First-principles data

Task: estimate the LAK on r2SCAN geometries result for an O atom (bonded to 1 Ga and 3 Zn; 3.80 Å from the defect) at interstitial H (charge +1; as a hydroxyl; nearest metals Zn at 2.4 Å, Zn at 2.5 Å, Zn at 2.6 Å, Zn at 2.8 Å and Zn at 2.9 Å) in a-In–Ga–Zn–O with cation ratio In:Ga:Zn = 1:3:6 (remark: such values missed their lab check; a learned potential made the glass; includes a lasting rearrangement of the glass; the sign means little, as η is near 1).
Answer: ¹⁷O C_Q 1.92 MHz

Task: estimate the HSE06 on r2SCAN geometries result for a Zn atom (neighbours O at 1.88 and 2.19 Å; H at 1.68 Å; nearest metal Ga at 2.54 Å; 1.68 Å from the defect) at an O vacancy holding one H (charge 0; as H on metal; the missing O was bonded to 1 In and 2 Zn; nearest metals Zn at 1.9 Å, In at 2.4 Å, Zn at 2.9 Å, Ga at 3.1 Å and Ga at 3.4 Å) in amorphous InGaZnO4 of low density (5.24 g/cm³) (remark: not checked against measurements; a learned potential made the glass; the structure isn't a minimum in HSE06; the isotropic part lacks core polarization; this form is never the stable one in HSE06).
Answer: isotropic ⁶⁷Zn hyperfine coupling constant 342 MHz, ⁶⁷Zn hyperfine principal value (smallest in magnitude) 326 MHz, ⁶⁷Zn hyperfine tensor eigenvalue of second-largest magnitude 329 MHz and largest-magnitude principal value of the ⁶⁷Zn hyperfine tensor 370 MHz

Task: estimate the ωB97M-V//r2SCAN+rVV10 result for tBuNH2 adsorbed on α-quartz SiO2(0001) with 9.7 geminal silanols per nm² (coverage 0.70 per nm², intact) (remark: the same calculation in r2SCAN+rVV10 missed its lab check).
Answer: energy of adsorption, negative when adsorption is favorable -0.70 eV

Q: What does RPBE//rev-vdW-DF2 give for the reaction cyclo[CCHCH(O)CH2CH2CH]* → cyclo[CCCH2CH2CH(O)CH]* + H* on Ru(0001) (remark: not checked against measurements)?
A: The reaction energy with each species adsorbed separately is -0.07 eV.

Q: What does r2SCAN+rVV10 give for a C atom (in CO; bonded to O, and to 3 Co of the surface) of the adsorbed product of the step Ru(dmbd)(CO)3 → Ru(dmbd)(CO)2* + CO* (dmbd = 2,3-dimethylbutadiene) on pristine Co(0001) (coverage 1.19 per nm²) (remark: the product may have lower forms)?
A: The C–O bond length is 1.19 Å, the d(C–Co_surf) is 1.96 Å and the Δz above the uppermost heavy atom of the adsorbate-free surface is 1.4 Å.

Q: What does GGA-PBEsol give for Rh3La (#194) (r2SCAN structure)?
A: The ballistic conductance per unit area across the (0001) plane is 0.462 ×10¹⁵ S/m², the ballistic conductance per unit area across the (10-10) plane is 0.559 ×10¹⁵ S/m², the ballistic conductance per unit area across the (11-20) plane is 0.582 ×10¹⁵ S/m² and the ballistic conductance per unit area across the (10-11) plane is 0.562 ×10¹⁵ S/m².

Task: estimate the vdW-DF2 result for NbCl5 on clean Rh(111) (coverage 1.01 per nm², intact) (remark: at best metastable, as a reacted form is lower in r2SCAN+rVV10).
Answer: length of the shortest adsorbate-to-surface Nb-Rh bond 2.50 Å

Q: What does r2SCAN with HSE06 band edges give for Mg incorporated on the Al sublattice (MgAl) in wurtzite aluminum nitride (in the growth that favours it most, with chemical potentials relative to the elements of -0.85 eV for Mg and -2.23 eV for Al) (remark: not checked against measurements)?
A: The defect formation energy of the -1 charge state for EF at the valence band edge is 3.24 eV and the ΔHf (EF = E_VBM + Eg/2) is 0.44 eV.

Q: What does r2SCAN + Boltzmann transport with a constant mean free path give for YZn5 (P6/mmm) (r2SCAN structure) (remark: this method missed its lab check)?
A: The apparent carrier concentration from the magnitude of the mean Hall coefficient at 295 K is 3.04 ×10²² cm⁻³ and the Hall-effect mobility at 295 K per nm of carrier mean free path is 1.47 cm2/V·s.

Q: What does HSE06 give for the Cr-Al pair (Cr_i–Al_Si) in diamond cubic silicon (charge 0, spin 5/2, about C3v symmetry, nucleus: Si with 4 Si at 2.36 Å, 4.53 Å from the atom with the most spin, mean of 3 alike) (remark: the isotropic part lacks core polarization)?
A: The ²⁹Si HFC Axx (principal value of smallest magnitude) is -2.36 MHz, the ²⁹Si A-tensor principal component of second-largest magnitude is -2.51 MHz and the ²⁹Si HF tensor principal value Aii (largest in magnitude) is -3.02 MHz.

Q: What does r2SCAN+rVV10 give for Mo adatom on freestanding 1H-MoS2 (monolayer, ε = 4% biaxial tension) with one S vacancy on each side, nearest to each other (where it lands, in a periodic sheet of 79 atoms)?
A: The highest occupied level relative to vacuum on the atom side is -5.53 eV and the absolute LUMO level on the vacuum scale, atom side is -5.06 eV.

Q: What does PBEsol on rescaled r2SCAN geometries give for a freestanding nanowire (growth direction [100], diameter 0.43 nm) of copper dialuminide (#140) (6 atoms per repeat, as Al4Cu2) (remark: partly reconstructed from the ideal cut)?
A: The electronic density of states at the Fermi energy, N(EF) is 0.347 states/(eV atom).

Task: estimate the r2SCAN+rVV10 result for the reaction Mo(cht)(CO)3 → Mo(cht)(CO)2* + CO (Mo(cht)(CO)3 = tricarbonyl(cycloheptatriene)molybdenum) at a full inhibitor layer of aniline (bound by aniline + OH* → C6H6N* + H2O; 4.5 per nm²) on amorphous Al2O3 with 7.2 OH per nm² (1.11 nm² cell) (remark: not checked against measurements; a structure isn't fully relaxed; from a constrained structure, not a true saddle; one patch of a glass that a learned potential made; other bonds change too; the slab has a lower form).
Answer: transition-state energy referenced to the reactants at infinite separation 7.84 eV, ETS − EIS, with the adsorbed state as initial state (IS) 8.43 eV and shift of the transition-state energy by the inhibitor, inhibited less uninhibited surface, each at its best site 7.64 eV

Q: What does HISS give for a Zr monovacancy (VZr) in monoclinic zirconium dioxide (net spin 0 μB at charge -2 and 1 μB at charge -3, in a metastable form at charge -3) (remark: one charge is never the lowest (negative U); a lower electronic state was found; one vibration describes it poorly; from an extrapolated curve; such values missed their lab check)?
A: The Huang–Rhys factor in charge state -3, starting from the geometry of charge state -2 is 120.

Task: estimate the rev-vdW-DF2 result for CH3NH/ScSi(010) (Sc/Si-terminated, axis convention c < a < b).
Answer: d(N_ads–Sc_surf), shortest 2.28 Å, r_max(C–H), adsorbate-internal bonds 1.11 Å, intra-adsorbate C–N bond length 1.48 Å and intra-adsorbate N–H bond length 1.03 Å

Task: estimate the LDA result for BaTiO3 crystallized in a perovskite lattice ((111) film at -2% biaxial strain, space group R3m, pseudocubic axes a ≤ b ≤ c) (remark: not checked against measurements).
Answer: average Ti polar off-centering along a 0.051 Å, mean polar off-centring of titanium along the b axis 0.051 Å and mean polar off-centring of titanium along the c axis 0.048 Å